Within r2SCAN, the (210) surface of NbCoSn (F-43m) (no spin) is found to have a γ_surf of 2.5 J/m². a (101)-oriented tetragonal Ag1 Ga1 Te2 surface (I-42d) was studied in r2SCAN, where its γ_surf equals 0.3 J/m². Within diffusion Monte Carlo on cohesion (with LDA's fixed nodes, against r2SCAN+rVV10), pyrite-type MgTe2 (Pa-3) is found to have a change in cohesive energy on going from DFT to diffusion QMC of -0.15 eV atom⁻¹. cubic Ca1 Ge1 Sr1 (F-43m) was studied in r2SCAN, where its formation energy equals -0.7 eV atom⁻¹. Within r2SCAN, orthorhombic Ag3 Ba1 F6 (Cmmm) is found to have a ρ of 5.26 g/cm3, a formation energy with respect to competing phases of 57 meV per atom and a cohesion energy of 3.64 eV atom⁻¹. Within r2SCAN, a (10-17)-oriented rhombohedral Cr1 Cu1 S2 surface (R3m) (remark: may be polar) is found to have a γ_surf of 0.8 J/m². Mn5O8 (C2/m) was studied in PBEsol+DMFT at 600 K, where its share of the density of states projected onto magnetic ions at the poorer edge of that gap equals 55 %. Within r2SCAN, monoclinic Ca1 O5 Zr2 (C2/c) (spin-paired calculation) is found to have a formation energy of -3.5 eV atom⁻¹. Within r2SCAN+U, triclinic O12 Ti6 V1 (P1) is found to have a formation energy of -3.1 eV atom⁻¹. Within the RPA on the spins' coupling (on r2SCAN+U's orbitals), orthoferrite TmFeO3 is found to have an E_AFM − EFM (RPA) of -175 meV per magnetic atom and an exchange coupling J through a single anion (RPA) of -29.1 meV. Zr3Co8Cu (R-3m) was studied in r2SCAN, where its average volume per atom equals 13 Å^3/atom. orthorhombic Cs2 Pd2 Rh1 Se4 (Fmmm) was studied in HSE06 (remark: the magnetic order is undecided), where its magnetization M equals 0.1 μB per atom.